Computed values

La(CN₂)Cl (P2₁/m), substitutional sulfur on the nitrogen site (S_N), 2e (0.12, 0.25, 0.88); HSE06; transition level above valence band (+1/-1): 3.07 eV; transition level below conduction band (+1/-1): 1.60 eV
BaAs₂O₆ (C2/c), hydrogen at an interstitial site (Hᵢ); DD-RSH-CAM; transition level above valence band (+1/-1): 5.08 eV; transition level below conduction band (+1/-1): 2.08 eV
CuSbS3 (R-3), interstitial Cu; r2SCAN+rVV10 with HSE06 band edges (remark: further charges may be stable); transition level above valence band (+1/-1): 0.82 eV; transition level below conduction band (+1/-1): 0.05 eV
ZnBeTe2 (Pmn21), Li on Be's site; HSE06; transition level above valence band (0/-1): 0.06 eV; transition level below conduction band (0/-1): 2.51 eV